Simulation summary

Formula  Space group  Method  Remark  Highest optical phonon frequency at Γ [cm^-1]
tetragonal PbTa2O6  P4/mmm  DFT-PBEsol  without LO-TO splitting  881